Calculated properties

At the HISS level, BaScSiF [P4/nmm] shows a V/N of 25.1 Å³ per atom.